First-principles data

formula	space group	case	lab value	functional	remark	result
monoclinic SnGeSTe	Pm, no. 6	ultrathin sheet, 2 layers	-	DFT-HSE06	doubtful	electron affinity 4.6 eV
(100)-oriented tetragonal Ga2HfY2 surface	P4/mbm, no. 127	7.3 Å film	-	HSE12s	-	work function 3.0 eV
monoclinic Co6Ni5	C2/m, no. 12	-	-	DFT-r2SCAN	-	density of states within about 0.4 eV of the Fermi level 0.932 states/eV per atom; spin polarisation near the Fermi level -72.40 %; largest spin moment on one atom 1.910 μB
rhombohedral AlGa2InO6	R-3, no. 148	neutral Al self-interstitial (Al_i), 40-atom cell, from the pure elements	-	DFT-HSE06	doubtful: it includes the strain energy of another functional's geometry	formation energy 1.3 eV
Sc4RhPd3	P4/mmm	(110) surface, 6.8 Å film	-	DFT-HSE06	doubtful	density of states within about 0.2 eV of the Fermi level 0.547 states/eV per atom
(110)-oriented orthorhombic ordered Cd0.5Zn0.5O surface	Cmc21, no. 36	9.1 Å film	-	MACE-MPA-0 (machine-learned potential)	doubtful: the cells may differ in a second way, such as a distortion that only some of them made, so their differences needn't come from the stated change	surface energy 0.6 J/m2
Ba4AgAuO4F2	C2/m	-	-	SevenNet-0+D3(BJ) (machine-learned potential)	-	shear modulus (Hill average) 8.72 GPa; Young's modulus (Hill average) 24.62 GPa; highest zone-centre vibration of the computed cell 570.6 cm⁻¹; energy of mixing from Ba2AuO2F and Ba2AgO2F in the R-3m structure -3.202 meV/atom; Poisson's ratio (Hill average) 0.412; longitudinal speed of sound in a polycrystal 3.196 km/s
VTiO4	-	(010) surface slab, about 8 Å thick ({100} on the underlying tetragonal axes)	-	DFT-r2SCAN	-	net magnetic moment 0.2 μB/atom
theta-Al2O3	C2/m	-	band gap 7.4 eV (θ)	mBJ	-	calculated widest gap near the Fermi level 6.613 eV; calculated gap between filled and empty levels 6.613 eV
tetragonal CoTi4	I4/m, no. 87	Fe on the Co site (Fe_Co), 1 in 5	-	DFT-r2SCAN	-	substitution energy 0.3 eV
tetragonal AlCuSc2	P4/mmm, no. 123	neutral vacant Cu site (Va_Cu), 32-atom cell, from the pure elements	-	vdW-DF3-opt1	doubtful: it includes the strain energy of another functional's geometry	formation energy 1.3 eV
rhombohedral CsClF6	R-3, no. 148	neutral interstitial Li atom (Li_i), 24-atom cell	-	DFT-HSE06	-	calculated widest gap near the Fermi level 2.767 eV; calculated gap between filled and empty levels 2.767 eV; net spin moment of the cell 1 μB; largest spin moment on one atom 0.490 μB
rhombohedral chromium(III) chloride	R-3, no. 148	ultrathin sheet, 1 layer	-	mBEEF	-	largest spin moment on one atom 3.007 μB
tetragonal RhSrGe2Si	I4mm, no. 107	-	-	DFT-HSE06	-	density of states within about 0.4 eV of the Fermi level 0.303 states/eV per atom
trigonal Al4GaIn3P8	P3m1, no. 156	-	-	DSH	-	calculated widest gap near the Fermi level 1.875 eV; calculated gap between filled and empty levels 1.875 eV
rhombohedral C (carbon)	R-3m, no. 166	Ge on a lattice site (Ge_C) (site 2 of 2), 1 in 52	-	r2SCAN+rVV10	doubtful: the cells may differ in a second way, such as a distortion that only some of them made, so their differences needn't come from the stated change	lattice constant a 2.472 Å; lattice constant c 21.23 Å; mean distance from the doped site to its 3 nearest neighbours 1.794 Å; change in volume per atom 5.277 %
(100)-oriented monoclinic Ni5Ge surface	C2/m, no. 12	7.4 Å film	-	DFT-HSE06	doubtful: the run may have ended in a false, metastable or unconverged electronic or spin state	density of states within about 0.2 eV of the Fermi level 0.305 states/eV per atom; spin polarisation near the Fermi level -14.70 %; largest spin moment on one atom 0.900 μB
rhombohedral CeCsS2	R-3m, no. 166	-	-	DFT-HSE06	-	net magnetic moment 0.2 μB/atom
Y3RhAgPdGa3	P-6	-	-	DFT-r2SCAN	-	volume 20 Å³/atom
Ge5S2Se2Te	Cm	neutral Se vacancy (site 2 of 2), 30-atom cell, from the pure elements	-	DFT-PBEsol	-	formation energy 2.4 eV
lacunar spinel V4GeSe8	F-43m	-	-	PET-OMat-S (machine-learned potential)	-	bulk modulus 53 GPa
cubic Zr2Hf6N	Fm-3m, no. 225	-	-	DFT-r2SCAN	-	volume 20 Å³/atom
orthorhombic TiYNO2	I212121, no. 24	As on the N site (As_N), 1 in 8	-	evGW@r2SCAN	-	calculated widest gap near the Fermi level 2.320 eV; calculated gap between filled and empty levels 2.320 eV
monoclinic RhCu2Se4	P2/m, no. 10	neutral vacant Se site (Va_Se) (next to 2 Cu, 1 Rh and 1 Se), 28-atom cell	-	DFT-r2SCAN	-	mean outward shift of the defect site's first shell of neighbours 0.101 Å; largest shift of a host atom 0.337 Å